DFT results

Task: estimate the HSE06 result for a trigonal MgCd2S3(10-10) slab [P-3m1, #164] (9.8 Å film).
Answer: mean distance to the nearest neighbour 2.495 Å, distance between the film's outermost nuclei 8.556 Å and shortest distance between two atoms 2.419 Å

Q: What does MS-PBEl give for monoclinic V3Se4 [C2/m, #12] (remark: doubtful: it includes the strain energy of another functional's geometry)?
A: The energy of formation is -0.74 eV/atom.

Q: What does LDA give for trigonal Ta2TiSiC4 [P3m1, #156]?
A: The density of states within about 0.2 eV of the Fermi level is 0.461 states/eV per atom.

Task: estimate the BEEF-vdW result for a monoclinic TiPt2Zn2(001) slab [C2/m, #12] (8.8 Å film) (remark: doubtful: it includes the strain energy of another functional's geometry).
Answer: surface energy 1.21 J/m2

Q: What does HSE06 give for Sb substituting for Ge in NbNiGe [I4/mmm] (1 in 10)?
A: The density of states within about 0.4 eV of the Fermi level is 0.471 states/eV per atom.

Task: estimate the r2SCAN result for a neutral Pt-on-Nb antisite in NbPtPd4 [Cmmm] (36-atom cell).
Answer: mean outward shift of the defect site's first shell of neighbours 0.032 Å and largest shift of a host atom 0.067 Å

Q: What does TASK give for Cd2SnGeP2As2 [C2]?
A: The mean electron mass is 0.08 m_e.

Task: estimate the r2SCAN result for Sn5GeN8 [R-3m].
Answer: longitudinal speed of sound in a polycrystal 6.837 km/s, transverse speed of sound in a polycrystal 3.906 km/s and elastic Debye temperature 554.0 K

Q: What does optB88-vdW give for a tetragonal Mg5In2Ga(100) slab [I4/mmm, #139] (4.5 Å film) (remark: doubtful: it includes the strain energy of another functional's geometry)?
A: The surface energy is 0.69 J/m2.

Q: What does r2SCAN give for Hf substituting for Zr (15-fold site) in Zr5Ge3 [P63/mcm] (1 in 20)?
A: The lattice constant a is 8.075 Å, the lattice constant c is 5.615 Å, the mean distance from the doped site to its 15 nearest neighbours is 3.254 Å and the change in volume per atom is -0.224 %.

Q: What does optPBE-vdW give for neutral H in an interstitial position (H_i) in hexagonal TiTe2 [P63mc, #186] (24-atom cell)?
A: The density of states within about 0.4 eV of the Fermi level is 0.548 states/eV per atom.

Q: What does HISS give for S incorporated on the Cl sublattice (S_Cl) (site 3 of 3) in rhombohedral ReCl3 [R-3m, #166] (1 in 18)?
A: The net spin moment of the cell is 1 μB.